CaNa$_2$SiSTe$_3$ in Cm, No. 8, constrained to the CaAg$_2$SiSTe$_3$ lattice; r2SCAN meta-GGA; lowest optical phonon at the zone centre (negative if imaginary): 37.54 cm⁻¹; mean electronic relative permittivity: 5.379; long-wavelength refractive index (mean over directions): 2.319
VRuIrGa in F$\bar{4}$3m, No. 216; r2SCAN meta-GGA; lowest optical phonon at the zone centre (negative if imaginary): 192.5 cm⁻¹
In$_3$Ga$_2$P$_4$Sb in R3m, No. 160, biaxial ε$_∥$ = +1.6%, (0001) plane; DFT (PBEsol); lowest optical phonon at the zone centre (negative if imaginary): 28.64 cm⁻¹
CaZrP$_2$ in R$\bar{3}$m, No. 166; GAM; lowest optical phonon at the zone centre (negative if imaginary): 109.4 cm⁻¹
Cd4S3Te in P-4m2; Stillinger-Weber (force field); lowest optical phonon at the zone centre (negative if imaginary): 66.68 cm⁻¹
CdHg2ZnTe4 in P-4m2, +2% biaxial strain in the (110) plane; PET-OMat-S (machine-learned potential); lowest optical phonon at the zone centre (negative if imaginary): 23.54 cm⁻¹
Sc$_2$SnSb in R$\bar{3}$m, No. 166; HSE06 hybrid DFT; lowest optical phonon at the zone centre (negative if imaginary): 108.0 cm⁻¹
Ga$_4$BP$_5$ in I$\bar{4}$, No. 82; DFT (PBEsol); lowest optical phonon at the zone centre (negative if imaginary): 123.7 cm⁻¹; mean electronic relative permittivity: 11.03; mean lattice thermal conductivity at 300 K: 38.27 W/(m K); lattice thermal conductivity across the c axis at 300 K: 38.57 W/(m K); lattice thermal conductivity along the c axis at 300 K: 37.68 W/(m K); mean lattice thermal conductivity at 300 K with a single isotope of each element: 39.89 W/(m K)
RuCuZn2 in P4/mmm; DFT-LDA; lowest optical phonon at the zone centre (negative if imaginary): 122.7 cm⁻¹
Co2Fe in C2/c, +2.4% uniaxial strain along [010], other dimensions held; SevenNet-0 (machine-learned potential); lowest optical phonon at the zone centre (negative if imaginary): 109.5 cm⁻¹
AlW$_4$ in I4/m, No. 87; PET-MAD-S 1.6 (machine-learned potential); lowest optical phonon at the zone centre (negative if imaginary): 139.9 cm⁻¹
NiCu3Ag2 in P-3m1, +2% uniaxial strain along [0001], other dimensions held; HSE06 hybrid DFT; lowest optical phonon at the zone centre (negative if imaginary): 40.43 cm⁻¹
Sc$_5$AlN$_6$ in Pmmm, No. 47; DFT (PBEsol); lowest optical phonon at the zone centre (negative if imaginary): 78.79 cm⁻¹
InGa2AlSb4 in P-42m, +2% biaxial strain in the (001) plane; HSE06 hybrid DFT; lowest optical phonon at the zone centre (negative if imaginary): 51.86 cm⁻¹
PtRhB$_2$ in I$\bar{4}$m2, No. 119, pressure: 1.5 GPa; DFT (PBEsol); lowest optical phonon at the zone centre (negative if imaginary): 118.1 cm⁻¹
Sr$_2$PdCu in R3m, No. 160; r2SCAN meta-GGA; lowest optical phonon at the zone centre (negative if imaginary): 72.82 cm⁻¹